Q: What does DFT-r2SCAN give for an H on metal at interstitial H (charge -1) in am-InGaZnO4 (remark: such values missed their lab check, which had only other elements; a learned potential made the glass; some sites aren't minima in HSE06; some sites include a lasting rearrangement of the glass; most sites probably have a lower form)?
A: The size of the quadrupole coupling C_Q of ²H (mean over the 9 sites where it's bonded to 2 In) is 0.058 MHz, the size of the quadrupole coupling C_Q of ²H (mean over the 7 sites where it's bonded to 1 In and 1 Ga) is 0.060 MHz, the size of the quadrupole coupling C_Q of ²H (mean over the 12 sites where it's bonded to 1 In and 1 Zn) is 0.063 MHz and the size of the quadrupole coupling C_Q of ²H (mean over the 10 sites where it's bonded to 2 Zn) is 0.063 MHz.